Q: What does optB88-vdW//rev-vdW-DF2 give for CH₃C(C)CH₂* dissociation to CH₃C(C)CH* + H* at the (101̄1) surface of ruthenium (remark: not checked against measurements)?
A: The reaction energy relative to isolated adsorbed species, without coadsorbate interactions is -0.37 eV.